* SrAu3Ag2 (P6/mmm): SevenNet-0 (machine-learned potential) C44 17.76 GPa, Poisson's ratio (Voigt–Reuss–Hill average) 0.379, longitudinal wave velocity of the polycrystalline aggregate 2.982 km s⁻¹, transverse sound velocity v_t of the polycrystalline aggregate 1.318 km s⁻¹, Debye temperature (elastic) 158.3 K
* ZrPt2S2Te4 (P3m1), +0.75% biaxial strain in the (0001) plane: rVV10 lowest zone-center optical phonon frequency (negative if imaginary) 24.63 cm⁻¹